Q: What does LAK ΔSCF on r2SCAN geometries give for a Ga atom (neighbours O at 1.87, 1.93, 1.94 and 1.95 Å; H at 1.78 Å; nearest metal Ga at 3.02 Å; 1.78 Å from the defect) at an O vacancy holding two H (charge 0; as two H on metals; the missing O was bonded to 2 In, 1 Ga and 1 Zn; nearest metals Zn at 1.7 Å, Ga at 2.0 Å, In at 2.8 Å, In at 2.8 Å and In at 3.2 Å) in non-crystalline In–Ga–Zn oxide with [In]:[Ga]:[Zn] = 3:2:1 (remark: not checked against measurements; a learned potential made the glass; includes a lasting rearrangement of the glass)?
A: The Ga 2p BE shift vs. mean Ga BE of the defect-free film is -0.17 eV.

Task: estimate the r2SCAN ΔSCF on HSE06 geometries result for a Ga atom (bonded to 3 O at 1.79 to 1.83 Å and 1 F at 1.93 Å; bonded to the added F; 0.6 Å into the amorphous InGaZnO4 from the interface) at an O vacancy with added 2 F (charge 0; 2.4 Å into the amorphous Al2O3 from the interface) in a stack of amorphous Al2O3 on amorphous InGaZnO4 (remark: atoms' shifts narrowly missed their lab check; one small model of the interface).
Answer: Ga 2p core-level shift relative to the same atom in the defect-free structure 0.46 eV

Q: What does LAK ΔSCF on r2SCAN geometries give for a Ga atom (with a share of the trapped electrons; neighbours O at 1.96, 2.00 and 2.15 Å; nearest metal In at 2.96 Å; 3.25 Å from the defect) at an O vacancy holding one H (charge -1; as H on metal; the missing O was bonded to 3 Ga; nearest metals Ga at 2.0 Å, Ga at 2.2 Å, Ga at 2.2 Å, Ga at 3.4 Å and In at 3.5 Å) in amorphous indium gallium oxide with an atomic In:Ga ratio of 1:5 (remark: not checked against measurements; a learned potential made the glass; it may ionize in a larger cell; metals trap two of the electrons, and in HSE06 such forms are almost never as stable as charge +1; without the cell's charged background, about 0.2 eV higher per unit of positive charge)?
A: The Ga 2p BE shift vs. mean Ga BE of the defect-free film is -0.86 eV.

Task: estimate the LAK ΔSCF on r2SCAN geometries result for a Ga atom (neighbours O at 1.84, 1.90, 2.01, 2.03 and 2.03 Å; nearest metal Zn at 2.81 Å) in non-crystalline In–Ga–Zn oxide with [In]:[Ga]:[Zn] = 4:1:1 (quenched sample no. 6, free of defects) (remark: not checked against measurements; a learned potential made the glass).
Answer: Ga 2p BE shift vs. mean Ga BE of the defect-free film 0.10 eV

Task: estimate the HSE06 ΔSCF on r2SCAN geometries result for a Ga atom (neighbours O at 1.82, 1.84, 1.96, 2.07 and 2.26 Å; nearest metal Zn at 2.97 Å; 2.34 Å from the defect) at interstitial H (charge +1; as a hydroxyl; nearest metals Ga at 2.3 Å, Zn at 2.4 Å, Zn at 2.4 Å, Ga at 2.7 Å and Ga at 3.0 Å) in non-crystalline In–Ga–Zn oxide with [In]:[Ga]:[Zn] = 1:4:1 (remark: not checked against measurements; a learned potential made the glass; without the cell's charged background, about 0.2 eV higher per unit of positive charge).
Answer: Ga 2p BE shift vs. mean Ga BE of the defect-free film 0.37 eV

Task: estimate the LAK ΔSCF on r2SCAN geometries result for a Ga atom (with a share of the trapped electrons; neighbours O at 1.92, 1.94 and 2.01 Å; nearest metal Zn at 2.49 Å; 1.58 Å from the defect) at an O vacancy (charge 0; the missing O was bonded to 2 In, 1 Ga and 1 Zn; nearest metals Zn at 1.5 Å, Ga at 1.6 Å, In at 2.7 Å, In at 2.7 Å and Zn at 3.2 Å) in non-crystalline In–Ga–Zn oxide with [In]:[Ga]:[Zn] = 2:1:2 (remark: not checked against measurements; a learned potential made the glass).
Answer: Ga 2p BE shift vs. mean Ga BE of the defect-free film -0.28 eV

Task: estimate the r2SCAN ΔSCF result for a Ga atom (with a share of the trapped electrons; neighbours O at 1.91, 1.92 and 2.09 Å; nearest metal In at 2.82 Å; 2.26 Å from the defect) at an O vacancy holding one H (charge -1; as H on metal; the missing O was bonded to 1 In, 1 Ga and 1 Zn; nearest metals In at 1.8 Å, Zn at 2.1 Å, Ga at 2.3 Å, In at 3.2 Å and In at 3.3 Å) in non-crystalline In–Ga–Zn oxide with [In]:[Ga]:[Zn] = 2:3:1 (remark: not checked against measurements; a learned potential made the glass; it may ionize in a larger cell; metals trap two of the electrons, and in HSE06 such forms are almost never as stable as charge +1; includes a lasting rearrangement of the glass; without the cell's charged background, about 0.2 eV higher per unit of positive charge).
Answer: Ga 2p BE shift vs. mean Ga BE of the defect-free film -0.46 eV

Q: What does HSE06 ΔSCF give for a Ga atom (bonded to 1 H at 1.89 Å and 3 As at 2.40 to 2.41 Å; bonded to the added H; 6.7 Å into the Al0.25Ga0.75As from the interface) at interstitial H (charge +1; 5.6 Å into the Al0.25Ga0.75As from the interface) in a stack of pseudomorphic Al0.25Ga0.75As layer on a GaAs(001) substrate (remark: atoms' shifts narrowly missed their lab check; one small model of the interface; the alloy is an ordered stand-in)?
A: The Ga 2p core-level shift relative to the same atom in the defect-free structure is 0.81 eV.

Q: What does HSE06 ΔSCF on r2SCAN geometries give for a Ga atom (neighbours O at 1.82, 1.84 and 1.86 Å; H at 1.60 Å; nearest metal Zn at 2.99 Å; 1.6 Å from the defect) at an O vacancy with one H 2.2 Å away (charge -1; as H on metal; the missing O was bonded to 3 Ga; the metals nearest to the vacant site are Ga at 1.6 Å, Ga at 1.6 Å, Ga at 2.5 Å, Ga at 3.2 Å and Ga at 3.3 Å) in non-crystalline In–Ga–Zn oxide with [In]:[Ga]:[Zn] = 1:3:2 (remark: not checked against measurements; a learned potential made the glass; metals trap two of the electrons, and in HSE06 such forms are almost never as stable as charge +1; without the cell's charged background, about 0.2 eV higher per unit of positive charge)?
A: The Ga 2p BE shift vs. mean Ga BE of the defect-free film is -0.29 eV.

Task: estimate the HSE06 ΔSCF result for a Ga atom (bonded to 3 N at 1.93 to 1.94 Å; 2.0 Å from the defect's centre; 1.6 Å into the Al0.25Ga0.75N from the interface at the Ga face (0001) of GaN) at an N vacancy (charge +1; 1.0 Å into the Al0.25Ga0.75N from the interface at the Ga face (0001) of GaN) in a stack of pseudomorphic Al0.25Ga0.75N layer on a GaN(0001) substrate (remark: atoms' shifts narrowly missed their lab check; one small model of the interface; the alloy is an ordered stand-in).
Answer: Ga 2p core-level shift relative to the same atom in the defect-free structure 0.63 eV

Q: What does HSE06 ΔSCF on r2SCAN geometries give for a Ga atom (with a share of the trapped electrons; neighbours O at 1.92, 1.97 and 2.11 Å; nearest metal Ga at 2.85 Å; 3.16 Å from the defect) at interstitial H (charge -1; as a hydroxyl; nearest metals Ga at 2.5 Å, Ga at 2.5 Å, Ga at 2.7 Å, Ga at 3.2 Å and Ga at 3.2 Å) in glassy Ga2O3 (remark: not checked against measurements; a learned potential made the glass; metals trap two of the electrons; without the cell's charged background, about 0.2 eV higher per unit of positive charge)?
A: The Ga 2p BE shift vs. mean Ga BE of the defect-free film is -1.15 eV.

Q: What does HSE06 ΔSCF on r2SCAN geometries give for Ir on Ga's site in wurtzite GaN (space group P63mc) (charge +2, atom: Ga with 4 N at 1.92 to 2.02 Å, 3.2 Å from the defect) (remark: such values missed their lab check, which had only other elements)?
A: The binding-energy shift of the Ga 2p photoemission peak from its position in the defect-free material is 0.88 eV.

Task: estimate the LAK ΔSCF on r2SCAN geometries result for a Ga atom (neighbours O at 1.81, 1.87, 1.88 and 1.94 Å; nearest metal Ga at 2.89 Å; 2.6 Å from the defect) at an O vacancy (charge +2; the missing O was bonded to 2 In and 1 Ga; nearest metals Ga at 2.6 Å, In at 2.6 Å, In at 2.8 Å, In at 3.2 Å and In at 3.4 Å) in amorphous In-Ga oxide (In:Ga = 2:1) (remark: not checked against measurements; a learned potential made the glass; includes a lasting rearrangement of the glass; without the cell's charged background, about 0.2 eV higher per unit of positive charge).
Answer: Ga 2p BE shift vs. mean Ga BE of the defect-free film 0.37 eV

Task: estimate the HSE06 ΔSCF on r2SCAN geometries result for the nearest metal to an H on metal at interstitial H (charge -1) in amorphous In-Ga-Zn oxide (In:Ga:Zn = 2:1:1) (remark: not checked against measurements; a learned potential made the glass; without the cell's charged background, about 0.2 eV higher per unit of positive charge; some sites include a lasting rearrangement of the glass; most sites probably have a lower form).
Answer: average Ga 2p chemical shift at 8 gallium sites from the mean gallium binding energy in the defect-free film -0.15 eV, Ga 2p CLS (min. of 8 Ga sites, site BE minus average Ga BE in the defect-free film) -0.88 eV and Ga 2p BE shift vs. the defect-free film's Ga mean (highest of 8 sites occupied by Ga) 0.26 eV

Q: What does LAK ΔSCF on r2SCAN geometries give for a Ga atom (with a share of the trapped electrons; neighbours O at 1.92, 1.92, 2.11 and 2.27 Å; nearest metal Ga at 2.43 Å; 1.69 Å from the defect) at an O vacancy holding one H (charge -1; as H on metal; the missing O was bonded to 3 Ga and 1 Zn; nearest metals Ga at 1.6 Å, Ga at 1.7 Å, Ga at 2.3 Å, Zn at 2.6 Å and Ga at 3.4 Å) in amorphous gallium zinc oxide with an atomic Ga:Zn ratio of 5:1 (remark: not checked against measurements; a learned potential made the glass; metals trap two of the electrons; without the cell's charged background, about 0.2 eV higher per unit of positive charge)?
A: The Ga 2p BE shift vs. mean Ga BE of the defect-free film is -0.68 eV.

Task: estimate the r2SCAN ΔSCF result for a Ga atom (neighbours O at 1.84, 1.86, 2.08 and 2.18 Å; H at 1.54 Å; nearest metal Ga at 3.08 Å; 1.54 Å from the defect) at an O vacancy with two H 3.5 and 4.1 Å away (charge 0; as two H on metals; the missing O was bonded to 1 In and 2 Ga; the metals nearest to the vacant site are Ga at 2.0 Å, In at 2.0 Å, Ga at 2.3 Å, In at 3.0 Å and In at 3.5 Å) in amorphous indium gallium oxide with an atomic In:Ga ratio of 1:2 (remark: not checked against measurements; a learned potential made the glass).
Answer: Ga 2p BE shift vs. mean Ga BE of the defect-free film -0.16 eV

Q: What does r2SCAN ΔSCF on HSE06 geometries give for a Ga atom (bonded to 3 N at 1.87 to 1.89 Å; 0.0 Å from the defect's centre; 1.2 Å into the GaN from the interface at the Ga face (0001) of GaN) at a Ga dangling bond (backed by three N) (charge +1; 1.2 Å into the GaN from the interface at the Ga face (0001) of GaN) in a stack of GaN(0001)–Al2SiO5 interface structure (remark: atoms' shifts narrowly missed their lab check; one small model of the interface)?
A: The Ga 2p XPS peak shift towards higher binding energy from the mean peak position inside defect-free GaN is 1.47 eV.

Q: What does r2SCAN ΔSCF give for a Ga atom (neighbours O at 1.85, 1.88, 1.89 and 1.89 Å; nearest metal Ga at 2.98 Å) in amorphous gallium zinc oxide with an atomic Ga:Zn ratio of 2:1 (quenched sample no. 6, free of defects) (remark: not checked against measurements; a learned potential made the glass)?
A: The Ga 2p BE shift vs. mean Ga BE of the defect-free film is 0.15 eV.

Task: estimate the HSE06 ΔSCF on r2SCAN geometries result for a Ga atom (with a share of the trapped electrons; neighbours O at 1.88, 1.94, 1.96 and 2.11 Å; nearest metal Ga at 2.56 Å; 1.87 Å from the defect) at an O vacancy holding one H (charge -1; as H on metal; the missing O was bonded to 3 Ga; nearest metals Ga at 1.5 Å, Ga at 1.9 Å, Ga at 2.0 Å, Zn at 2.5 Å and Zn at 3.4 Å) in amorphous gallium zinc oxide with an atomic Ga:Zn ratio of 1:2 (remark: not checked against measurements; a learned potential made the glass; it may ionize in a larger cell; metals trap two of the electrons, and in HSE06 such forms are almost never as stable as charge +1; without the cell's charged background, about 0.2 eV higher per unit of positive charge).
Answer: Ga 2p BE shift vs. mean Ga BE of the defect-free film -0.98 eV

Q: What does r2SCAN ΔSCF on HSE06 geometries give for a Ga atom (bonded to 4 O at 1.81 to 1.89 Å; 1.8 Å from the defect's centre; 4.4 Å into the amorphous InGaZnO4 from the interface) at a Ga vacancy with added 3 H (charge 0; 3.0 Å into the amorphous InGaZnO4 from the interface) in a stack of amorphous SiO2/amorphous InGaZnO4 heterostructure (remark: atoms' shifts narrowly missed their lab check; one small model of the interface; includes a wider rearrangement of the stack; an unsure alignment; atoms move off their sites)?
A: The Ga 2p binding energy shift relative to the average inside the defect-free amorphous InGaZnO4 is 0.39 eV.

Task: estimate the HSE06 ΔSCF on r2SCAN geometries result for a Ga atom (neighbours O at 1.84, 1.85 and 1.86 Å; H at 1.62 Å; nearest metal Zn at 3.02 Å; 1.62 Å from the defect) at an O vacancy holding two H (charge +2; as one H on metal and a hydroxyl; the missing O was bonded to 2 Ga and 1 Zn; nearest metals Ga at 1.7 Å, Zn at 2.0 Å, Ga at 2.9 Å, Zn at 3.0 Å and Ga at 3.3 Å) in amorphous Ga-Zn oxide (Ga:Zn = 1:5) (remark: not checked against measurements; a learned potential made the glass; without the cell's charged background, about 0.2 eV higher per unit of positive charge).
Answer: Ga 2p BE shift vs. mean Ga BE of the defect-free film 0.46 eV

Task: estimate the HSE06 ΔSCF on r2SCAN geometries result for a complex of gallium at the germanium position and an interstitial hydrogen atom in argutite (germania) (charge 0, atom: Ga with 6 O at 1.88 to 2.06 Å, part of the defect) (remark: such values missed their lab check, which had only other elements).
Answer: Ga 2p binding energy minus that of gallium substituting for germanium in charge state -1 0.63 eV

Q: What does HSE06 ΔSCF give for a Ga atom (bonded to 3 O at 1.86 to 1.92 Å and 1 N at 1.87 Å; bonded to the added N; 0.6 Å into the amorphous InGaZn4O7 from the interface) at an O vacancy with added N (charge -1; 0.9 Å into the amorphous InGaZn4O7 from the interface) in a stack of amorphous HfO2/amorphous InGaZn4O7 heterostructure (remark: atoms' shifts narrowly missed their lab check; one small model of the interface)?
A: The Ga 2p binding energy shift relative to the average inside the defect-free amorphous InGaZn4O7 is -0.74 eV.

Q: What does r2SCAN ΔSCF on HSE06 geometries give for a Ga atom (bonded to 4 O at 1.82 to 1.91 Å; 3.2 Å from the defect's centre; 4.0 Å into the amorphous InGaZnO4 from the interface) at an O vacancy (charge 0; 2.4 Å into the amorphous InGaZnO4 from the interface) in a stack of amorphous HfO2 on amorphous InGaZnO4 (remark: atoms' shifts narrowly missed their lab check; one small model of the interface; includes a wider rearrangement of the stack; atoms move off their sites)?
A: The Ga 2p core-level shift relative to the same atom in the defect-free structure is 0.19 eV.